| crystal | space group | functional | result |
|---|---|---|---|
| trigonal KSrBiBr6 | P312 | CAM-B3LYP | elastic constant C33 10.27 GPa; elastic constant C44 4.55 GPa; Poisson's ratio (Hill average) 0.312; longitudinal speed of sound in a polycrystal 2.152 km/s; transverse speed of sound in a polycrystal 1.124 km/s; elastic Debye temperature 108.7 K |
| trigonal Ta3Mo3Al2C4 | P3m1 | DFT-PBEsol | elastic constant C33 380.3 GPa; elastic constant C44 153.0 GPa; Poisson's ratio (Hill average) 0.269; longitudinal speed of sound in a polycrystal 6.270 km/s; transverse speed of sound in a polycrystal 3.527 km/s; elastic Debye temperature 501.3 K |
| rhombohedral V3Mo3Au2 | R32 | DFT-PBEsol | elastic constant C33 308.8 GPa; elastic constant C44 113.9 GPa; largest spin moment on one atom 0.366 μB; Poisson's ratio (Hill average) 0.346; longitudinal speed of sound in a polycrystal 5.396 km/s; transverse speed of sound in a polycrystal 2.619 km/s |
| trigonal ScTi3Sb2P2 | P3m1 | DFT-PBEsol | elastic constant C33 183.8 GPa; elastic constant C44 109.5 GPa; Poisson's ratio (Hill average) 0.268; longitudinal speed of sound in a polycrystal 5.923 km/s; transverse speed of sound in a polycrystal 3.336 km/s; elastic Debye temperature 419.6 K |
| trigonal Li3F2Cl | P-3m1 | WC | elastic constant C33 89.39 GPa; elastic constant C44 27.20 GPa; Poisson's ratio (Hill average) 0.301; longitudinal speed of sound in a polycrystal 5.681 km/s; transverse speed of sound in a polycrystal 3.032 km/s; elastic Debye temperature 454.0 K |
| hexagonal SrNi2In3 | P6/mmm | DFT-PBEsol | elastic constant C33 122.0 GPa; elastic constant C44 53.02 GPa; Drude plasma energy (mean over directions) 5.216 eV; Drude plasma energy (in the basal plane) 4.749 eV; Drude plasma energy (along c) 6.041 eV; resistivity times mean free path, ρλ (mean over directions) 11.04 10⁻¹⁶ Ω m² |
| tetragonal Zr3Zn2In | P4/mmm | DFT-PBEsol | elastic constant C33 152.0 GPa; elastic constant C44 77.14 GPa; Poisson's ratio (Hill average) 0.307; longitudinal speed of sound in a polycrystal 4.761 km/s; transverse speed of sound in a polycrystal 2.511 km/s; elastic Debye temperature 313.8 K |
| tetragonal IrAlO4 | I41md | hybrid DFT (HSE06) | elastic constant C33 503.8 GPa; elastic constant C44 143.1 GPa; Poisson's ratio (Hill average) 0.284; longitudinal speed of sound in a polycrystal 7.400 km/s; transverse speed of sound in a polycrystal 4.066 km/s; elastic Debye temperature 634.3 K |
| tetragonal Ba3HgN2O | P4/mmm | hybrid DFT (HSE06) | elastic constant C33 165.3 GPa; elastic constant C44 25.08 GPa; Poisson's ratio (Hill average) 0.281; longitudinal speed of sound in a polycrystal 3.902 km/s; transverse speed of sound in a polycrystal 2.154 km/s; elastic Debye temperature 251.1 K |
| tetragonal ZrW2Si2 | P4/mbm | DFT-PBEsol | elastic constant C33 278.5 GPa; elastic constant C44 101.8 GPa; Poisson's ratio (Hill average) 0.364; longitudinal speed of sound in a polycrystal 5.113 km/s; transverse speed of sound in a polycrystal 2.365 km/s; elastic Debye temperature 318.4 K |
| trigonal NaLiZrF6 | P312 | DFT-PBEsol | elastic constant C33 36.65 GPa; elastic constant C44 16.06 GPa; Poisson's ratio (Hill average) 0.276; longitudinal speed of sound in a polycrystal 4.037 km/s; transverse speed of sound in a polycrystal 2.246 km/s; elastic Debye temperature 312.5 K |
| rhombohedral Na2SnGeI6 | R3 | hybrid DFT (HSE06) | elastic constant C33 7.36 GPa; elastic constant C44 4.25 GPa; Poisson's ratio (Hill average) 0.227; longitudinal speed of sound in a polycrystal 1.569 km/s; transverse speed of sound in a polycrystal 0.933 km/s; elastic Debye temperature 88.63 K |
| LaScSi | I4/mmm | DFT (r2SCAN) | elastic constant C33 126.9 GPa; elastic constant C44 14.35 GPa; Poisson's ratio (Hill average) 0.309; longitudinal speed of sound in a polycrystal 4.680 km/s; transverse speed of sound in a polycrystal 2.462 km/s; elastic Debye temperature 278.4 K |
| hexagonal La2Ni3Ge | P-6m2 | DFT-PBEsol | elastic constant C33 121.2 GPa; elastic constant C44 30.77 GPa; Poisson's ratio (Hill average) 0.366; longitudinal speed of sound in a polycrystal 4.240 km/s; transverse speed of sound in a polycrystal 1.950 km/s; elastic Debye temperature 243.4 K |
| RbCoSe2 | I-4m2 | DFT-PBEsol | elastic constant C33 45.09 GPa; elastic constant C44 23.91 GPa; Poisson's ratio (Hill average) 0.261; longitudinal speed of sound in a polycrystal 3.662 km/s; transverse speed of sound in a polycrystal 2.083 km/s; elastic Debye temperature 237.9 K |
| tetragonal Ba2IrAuN | P4/mmm | hybrid DFT (HSE06) | elastic constant C33 339.4 GPa; elastic constant C44 19.24 GPa; Poisson's ratio (Hill average) 0.284; longitudinal speed of sound in a polycrystal 3.589 km/s; transverse speed of sound in a polycrystal 1.973 km/s; elastic Debye temperature 223.7 K |